DFT results

bixbyite In2O3, Zn substituting for In, In(C2) site, charge 0, 1 unpaired electron
functional: r²SCAN
zinc–oxygen distance for the 2 closest oxygen neighbors: 2.03 Å
3rd to 4th shortest Zn–O interatomic distance: 2.16 Å
d(Zn–O) for the 5th–6th nearest O atoms: 2.22 Å